DFT results

La3Rh2C2N3 (I4/mmm), neutral missing lanthanum atom (13-fold site), 50 atoms per supercell
functional: r²SCAN
mean radial shift ⟨Δr⟩ of the defect's first neighbours (negative if inward): 0.045 angstrom
largest displacement magnitude among host-lattice atoms: 0.308 angstrom

(010) Mg4La2PtCu surface (Amm2), film thickness 4.3 Å
functional: HSE06
density of electronic states g(E) within roughly 0.2 eV on either side of the Fermi level: 0.472 states/eV per atom

beta2-Na2ThF6, oxygen-for-fluorine substitution (3-fold site), 1 out of 18
functional: r2SCAN+D3(BJ)-ATM
total magnetic moment per cell: 1 Bohr magnetons
maximum local spin moment: 0.902 Bohr magnetons

TiPtO4 (I41md)
functional: r²SCAN
harmonic mean of the directional hole effective masses: 1.444 m_0

Cu3AsS4 (P-43m), iron-for-copper substitution, 1 out of 12
functional: PBEsol
energy of substitution: -0.10 eV

(100) AgCuAl2Se4 surface (I-42m), film thickness 14.0 Å
functional: r2SCAN+D3(BJ)
remark: doubtful: it includes the strain energy of another functional's geometry
γ_surf: 1.14 J m⁻²

(010) CaLaCuTe3 surface (P21/m), film thickness 4.3 Å
functional: LDA
remark: doubtful: it includes the strain energy of another functional's geometry
γ_surf: 0.52 J m⁻²

Ti2Nb2C3 (C2/m), (001) surface, 5.3 Å film
functional: HSE06
WF: 3.49 eV

(110) Fe2AlSi surface (P4/mmm), film thickness 3.9 Å
functional: HISS
magnetic moment per atom: 1.30 μB/atom

Sr2CaO3 (Fddd), scandium-for-calcium substitution, 1 out of 4
functional: BLYP
remark: doubtful: it includes the strain energy of another functional's geometry
energy of substitution: 0.97 eV

(110) RuIrCuAl surface (P4mm), film thickness 6.1 Å
functional: r²SCAN
average nearest-neighbor distance: 2.487 angstrom
slab thickness d between the centres of the outermost atoms: 4.445 angstrom
minimum nearest-neighbour distance: 2.383 angstrom

D019 Mn3Ga (P63/mmc)
functional: r²SCAN
remark: not the ground state
density of electronic states g(E) within roughly 0.4 eV on either side of the Fermi level: 0.758 states/eV per atom
electron spin polarization in an energy window around EF: -50.42 %
maximum local spin moment: 3.672 Bohr magnetons
measured: ordered moment 2.4 μB (D0_19, for Mn)

ScAu3O6 (P-1), Pb substituting for Au (site 2 of 3), 11.1% Pb
functional: r²SCAN
theoretical maximum bandgap in the neighbourhood of the Fermi energy: 0.540 eV
theoretical HOMO-LUMO energy gap ΔEHL: 0.000 eV

GaAl7P4As4 (P1), neutral oxygen interstitial, 32 atoms per supercell
functional: HSE06
theoretical maximum bandgap in the neighbourhood of the Fermi energy: 2.037 eV
theoretical HOMO-LUMO energy gap ΔEHL: 2.037 eV

BaCaPb4 (Pnma)
functional: r2SCAN+SOC
density of electronic states g(E) within roughly 0.4 eV on either side of the Fermi level: 0.469 states/eV per atom

TiMoC (R3m)
functional: PBEsol
theoretical electronic band gap: 0.00 eV